| Formula | Symmetry | System | Theory | Remark | Result |
|---|---|---|---|---|---|
| BiSbSTeSe | Cm | - | HSE06@PBE | - | computed electronic band gap 0.60 eV |
| fergusonite yttrium niobate | C2/c | substitutional Gd impurity at the Nb site (GdNb), 1 in every 4 substituted | HSE06 | doubtful: it includes the strain energy of another functional's geometry | energy of substitution 4.30 eV |
| Mg2BiN | R-3m | (11-20) surface, 4.9 Å film | HSE06 | doubtful: it includes the strain energy of another functional's geometry | surface formation energy 1.16 J/m^2 |
| Ba6SnGeO2 | Fm-3m | - | MACE-MPA-0 (machine-learned potential) | - | Debye characteristic temperature from elastic data 216.6 K |